## low-density non-crystalline InGaZnO4 (mass density 5.53 g/cm³), In atom (bonded to 6 O at 2.14 to 2.29 Å), defect-free, quenched sample 6
r²SCAN with semicore states results
remark: such values missed their lab check, which had only other elements; a learned potential made the glass
indium-115 quadrupolar coupling C_Q: 184 MHz